First-principles data

We ran B3LYP-D4/C-PCM on the first transition state in the aqueous cleavage of the Si-Si bond of Si(SiH3)F2-SiH3 (a cluster model of silicon) by NH3 (3 further explicit waters, etchant at 1 mol/L, associative path; at this point: Si-N forms and Si-O forms) and found that its Si-Si distance (bond to the leaving group) is 2.366 Å and its magnitude of the imaginary frequency is 123 cm-1.
When a C atom (in C8H8O2Ru; bonded to 2 H and 2 C; one of 2 alike) of the adsorbed product of the step Ru(chd)(CO)3 → Ru(chd)(CO)2* + CO (chd = 1,3-cyclohexadiene) on hydroxylated α-Al2O3(0001) surface with 15.3 bridging OH groups per nm² (0.73 nm⁻² coverage) is calculated with r2SCAN+rVV10 (remark: the product may have lower forms), the shortest bond length C-H is 1.09 Å, the longest bond length C-H is 1.10 Å, the shortest bond length C-C is 1.52 Å, the longest bond length C-C is 1.54 Å and the height above the adsorbate-free surface's top heavy atom is 5.2 Å.
When an O atom (bonded to 1 In, 2 Ga and 1 Zn; 2.62 Å from the defect) at interstitial H (charge -1; as H on metal; nearest metals Zn at 1.8 Å, In at 1.9 Å, Ga at 2.6 Å, Zn at 2.7 Å and Ga at 3.4 Å) in low-density non-crystalline InGaZnO4 (mass density 5.53 g/cm³) is calculated with LAK on r2SCAN geometries (remark: such values missed their lab check; a learned potential made the glass; usually not the lowest form at this charge; the sign means little, as η is near 1), the quadrupole coupling C_Q of ¹⁷O is 2.70 MHz.
When the elementary step cyclo[CCCH2CH2CCHCH2CH]* + O* -> cyclo[CCCH2CH2CCCH2CH]* + OH* on the Ru(0001) surface is calculated with optB88-vdW//rev-vdW-DF2 (remark: not checked against measurements), the reaction energy (each species adsorbed separately) is 0.38 eV.